Calculated properties

* double perovskite Sr₂NiMoO₆ (I4/m): r2SCAN+U+rVV10 density 5.86 g/cm³, energy above competing phases -32 meV/atom
* MgCd₂Se₃ (magnesium cadmium selenide) (Imm2): r2SCAN meta-GGA density 4.81 g/cm³, energy above competing phases 3 meV/atom, cohesive energy 2.90 eV/atom
* Ba3W2O9 (R-3c): r2SCAN meta-GGA density 7.35 g/cm³, energy above competing phases -2 meV/atom, cohesive energy 6.30 eV/atom
* Mg₂GeO₄ (Fd3̄m): r2SCAN+rVV10 density 4.41 g/cm³, energy above competing phases -21 meV/atom, cohesive energy 5.35 eV/atom; vs observed: density 4.389 g/cm³ (spinel, single crystal, 298 K)
* Mg₂SnGeN₄ (Pmn2₁): r2SCAN+rVV10 density 4.85 g/cm³, energy above competing phases 18 meV/atom, cohesive energy 4.44 eV/atom
* Ti₄CO (I4₁md): r2SCAN meta-GGA density 4.82 g/cm³, energy above competing phases 5 meV/atom, cohesive energy 6.25 eV/atom, states at Fermi level 0.35 per eV per atom
* Mg8Hg24Te32Br (R3m), no spin: r2SCAN+rVV10 density 6.83 g/cm³, cohesive energy 2.09 eV/atom, states at Fermi level 0.243 per eV per atom
* ordered Mg₀.₅Zn₀.₅Te (P4̄m2): r2SCAN meta-GGA density 4.60 g/cm³, energy above competing phases 20 meV/atom, cohesive energy 2.73 eV/atom
* K3CdB5O10 (P21/c): r2SCAN meta-GGA density 2.88 g/cm³, energy above competing phases 2 meV/atom, cohesive energy 5.72 eV/atom
* Ti₃AuN (titanium gold nitride) (Pm3̄m): r2SCAN meta-GGA density 8.44 g/cm³, energy above competing phases -71 meV/atom, cohesive energy 5.59 eV/atom, states at Fermi level 0.84 per eV per atom
* Ti₃Se₃S (P6₃/m): r2SCAN meta-GGA density 4.73 g/cm³, energy above competing phases -27 meV/atom, cohesive energy 4.97 eV/atom, states at Fermi level 0.28 per eV per atom
* intermetallic Nb₄Ru (R3̄m): r2SCAN meta-GGA density 9.25 g/cm³, energy above competing phases 3 meV/atom, cohesive energy 6.61 eV/atom, states at Fermi level 0.53 per eV per atom